Formula & Case & Theory & Remark & Initial-state O 1s binding energy relative to the average for oxygen in the defect-free film [eV] & ΔE_B(O 1s, initial state) with respect to the same site in the defect-free cell [eV] \\
\hline
low-density amorphous InGaZnO4 (4.75 g/cm³) & O atom (bonded to 2 In and 1 Ga; 3.52 Å from the defect) at an O vacancy holding one H (charge -1; as H on metal; the missing O was bonded to 3 In; nearest metals In at 2.0 Å, In at 2.6 Å, In at 2.9 Å, Zn at 3.1 Å and In at 3.6 Å) & DFT-r2SCAN & not checked against measurements; a learned potential made the glass; metals trap two of the electrons, and in HSE06 such forms are almost never as stable as charge +1; without the cell's charged background, about 0.2 eV higher per unit of positive charge; with the core hole its sign may differ & 0.22 & 0.23 \\